barium iridium phosphide BaIr$_{8}$P$_{4}$ [P$\bar{1}$], As substitutional on P, 1 in 8 by PBEsol → substitution energy E$_{sub}$ 1.1 eV
Cu2GeS3 [Fdd2], Se substituting for S (site 1 of 3), 1 in 12 by HSE06 (remark: doubtful: it includes the strain energy of another functional's geometry) → substitution energy E$_{sub}$ 0.3 eV
La-Rh-In compound La$_{3}$Rh$_{2}$In$_{3}$ [P31m], Cd substitutional on In, 1 in 9 by r2SCAN → substitution energy E$_{sub}$ 0.4 eV
tetragonal S$_{2}$Si, Ni substitutional on Si, 1 in 8 by HSE06 (remark: doubtful: it includes the strain energy of another functional's geometry) → substitution energy E$_{sub}$ 3.3 eV
scandium vanadium oxide ScVO$_{4}$ [C2/c], In substitutional on vanadium, 1 in 4 by LDA (remark: doubtful: it includes the strain energy of another functional's geometry) → substitution energy E$_{sub}$ 7.6 eV
GeSi7 [P2/c], As substituting for Ge, 1 in 4 by MACE-MPA-0 (machine-learned potential) → substitution energy E$_{sub}$ 0.2 eV
Mg-Zr-In compound MgZrIn$_{6}$ [P4/mmm], Ag substitutional on Mg, 1 in 4 by HSE06 → substitution energy E$_{sub}$ 0.5 eV
Ga4Te3S [P-3m1], Cd substituting for Ga (site 2 of 4), 1 in 24 by LDA (remark: doubtful: it includes the strain energy of another functional's geometry) → substitution energy E$_{sub}$ 0.9 eV